First-principles data

At the r²SCAN level, Heusler Pd2MnAl [No. 225] shows a volume of 14.6 Å³/atom. According to GGA-PBEsol, the (105) surface plane of tetragonal Zr5Ag2H8 [No. 139] has a surface energy of 1.61 J m⁻². At the r2SCAN+rVV10 level, monoclinic Si3SeS5 [No. 12] shows a formation enthalpy of -0.70 eV atom⁻¹. At the evGW0 from r2SCAN level, orthorhombic ordered Ge0.6875Si0.3125O2 [No. 65] shows an evGW0 direct band gap of 5.87 eV. At the r²SCAN level, tetragonal TiPd8 [No. 139] shows a B_0 of 189 GPa. At the r²SCAN level, TmAu3 [I4/mmm] shows a shear modulus μ of 29 GPa and an elastic modulus of 80 GPa. According to r²SCAN, Ru2HfSi [Fm-3m] has a volumetric mass density of 11.69 g/cm^3, a decomposition energy ΔE_d (compound minus competing phases) of -82 meV atom⁻¹ and a cohesive energy E_c of 6.75 eV atom⁻¹. At the HSE06, as a correction to r2SCAN+rVV10 level, the (001) surface plane of monoclinic Cs2MgGeTe2Se2 [No. 9] shows an ionization energy (HSE06) of 4.94 eV and a depth of the HSE06 conduction band edge below the vacuum level at the most stable surface of 2.83 eV. At the r²SCAN level, MnAuHg [I4mm] shows a volume of 18.2 Å³/atom. According to HSE, orthorhombic tin diselenide [No. 29] has a theoretical direct band gap of 2.05 eV. In experiments on SnSe2 (CdI2 type, P-3m1), the smallest direct gap is 1.97 eV (single crystal, 77 K, allowed direct transitions, optical absorption edge). According to r²SCAN, tetragonal AcNi2Sb2 [No. 129] has a volumetric mass density of 9.21 g/cm^3, a decomposition energy ΔE_d (compound minus competing phases) of 0 meV atom⁻¹, a cohesive energy E_c of 4.29 eV atom⁻¹ and a density of states at the Fermi level of 0.47 per eV per atom. According to r2SCAN+rVV10, monoclinic LiScU2O4Cl8 [No. 12] has a volume of 22.1 Å³/atom. At the r²SCAN level, tetragonal CsSc4Fe2Te2 [No. 123] shows a formation enthalpy of -0.67 eV atom⁻¹. At the r²SCAN level, tetragonal Sr2CaZn2 [No. 139] shows a magnetic moment of 0.00 μB per atom. According to r²SCAN, CaMnSiO5 [C2/c] has a formation enthalpy of -2.81 eV atom⁻¹. According to r²SCAN, Na3Sc8Zr3S16 [P63/mmc] has a theoretical band gap of 0.00 eV.